First-principles data

Within r²SCAN, Ca2LaNi (Cmcm) is found to have a log moment slope with log volume of -0.58. Co6Ge2Si (Amm2) was studied in r²SCAN, where its log moment slope with log volume equals 1.07 and its hydrostatic bulk modulus equals 191 GPa.